Calculated properties

orthorhombic Mg₂SnZnO₄ (magnesium tin zinc oxide) in Pmm2 by rVV10 => volume 12.4 Å³ per atom
hexagonal LuSc₃N₄ (lutetium scandium nitride) in P6̄m2 by SevenNet-0 (machine-learned potential) => lowest optical phonon at the zone centre (negative if imaginary) 131.1 cm⁻¹
CaNiSn in P4/nmm, on the lattice of CaNiGe by HSE06 => lowest optical phonon at the zone centre (negative if imaginary) 49.35 cm⁻¹
monoclinic In₄BAs₂PSb₂ in Cm by LDA (remark: doubtful: the gap is so narrow that the bands may be crossed or inverted) => calculated smallest direct gap 0.150 eV
SrSc2O4 in P21/m by r2SCAN0 => calculated band gap 6.76 eV
monoclinic In₃GaP₃As in Cm, -2.4% biaxial strain in the (001) plane by PBEsol => calculated smallest direct gap 0.306 eV
LaIn2BiTe4 in P2/m, +3.6% biaxial strain in the (001) plane by SevenNet-l3i5 (machine-learned potential) => volume 37.3 Å³ per atom
YMnPb in P63/mmc by MACE-MPA-0 (machine-learned potential) => volume 23.3 Å³ per atom